formula, symmetry, method, colour CIELAB (L*), colour CIELAB (a*), colour CIELAB (b*), colour CIELAB (C*)
YHfRu₂, "Fm3̄m, No. 225", DFT-r2SCAN, 74, 0.00, 9, 9
Ca₂Ni₄AlSi₃, "P4̄m2, No. 115", DFT-r2SCAN, 78, 4, 3, 4
Ba₂PdAuAl₄, "Amm2, No. 38", DFT-r2SCAN, 72, 3, 3, 5
Ca₃LaPt₂, "Pmc2₁, No. 26", DFT-r2SCAN, 80, -6, 28, 29
Ba₂Zn₄SnSi₃, "P4mm, No. 99", DFT-r2SCAN, 77, 1, -4, 4
CaLaPd2Ge4, Amm2, DFT-r2SCAN, 73, 3, 2, 4
CaYRhGe2, C2/m, DFT-r2SCAN, 74, 0.00, 5, 5
Y₂Pt₃GaGe₄, "P4̄m2, No. 115", DFT-r2SCAN, 76, 1, 0.00, 1
ScNbCr₄, "F4̄3m, No. 216", DFT-r2SCAN, 82, -1, 2, 3
BiU₃O₄, "P4/mmm, No. 123", r²SCAN+U, 56, 2, 0.00, 2
Yb₂Au₃Sn₂, "R3̄m, No. 166", DFT-r2SCAN, 83, -3, 3, 5
Sc₃Mg₃In₂, "Pm, No. 6", DFT-r2SCAN, 80, 0.00, 4, 4
Sc₄PtGa₃, "Pmm2, No. 25", DFT-r2SCAN, 76, 4, 8, 9
Sc₄CBr₄Cl, "C2/m, No. 12", r²SCAN+rVV10, 57, 5, 20, 20
Ca₃Pd₄Si₂, "C2/m, No. 12", DFT-r2SCAN, 79, 6, 10, 12
Mg₂TiGa, "P4/mmm, No. 123", DFT-r2SCAN, 80, -5, 9, 10
FeCo₂Al₄, "I4/mmm, No. 139", DFT-r2SCAN, 78, 2, 7, 7
Cu₄Au, "I4/m, No. 87", DFT-r2SCAN, 84, 0.00, 9, 9
SrGe, Pnma, DFT-r2SCAN, 73, -5, 5, 7
MnFe₄, "I4/m, No. 87", DFT-r2SCAN, 76, 0.00, 3, 3
Ca₃Zn₃Al, "C2/m, No. 12", DFT-r2SCAN, 84, 1, 5, 5
SrMg2Ga4Al, R-3m, DFT-r2SCAN, 90, -1, 0.00, 1
CaLa₂N₂, "Immm, No. 71", DFT-r2SCAN, 48, 11, -11, 16
Mg₅PtZn₄, "P4/mmm, No. 123", DFT-r2SCAN, 93, 2, 1, 2
RuTaO₄, "I4₁md, No. 109", DFT-r2SCAN, 59, -4, -4, 5
RhPt₂Zn, "P4/mmm, No. 123", DFT-r2SCAN, 84, 0.00, 2, 2
Ti₃Co₄In, "R3̄m, No. 166", DFT-r2SCAN, 79, 1, -1, 2
Ca2Ni3Sn, R-3m, DFT-r2SCAN, 77, 1, 13, 13
Ca₂LaCBi, "P4/mmm, No. 123", r²SCAN+rVV10, 67, -1, -3, 3
LaPd₂Au, "P4/mmm, No. 123", DFT-r2SCAN, 73, 8, -1, 8
Sc₅CCl₈, "C2/m, No. 12", DFT-r2SCAN, 57, -19, 22, 29
La₂Rh₄CuSn₃, "P4̄m2, No. 115", DFT-r2SCAN, 77, 3, 0.00, 3